{"formula": "Ge3Si11", "sg": "R3m", "case": "As substituting for Si (site 1 of 11), 1 in 33", "xc": "GGA-PBEsol", "lattice constant a [Å]": 3.886, "lattice constant c [Å]": 66.42, "mean distance from the doped site to its 4 nearest neighbours [Å]": 2.438, "change in volume per atom [%]": 0.084}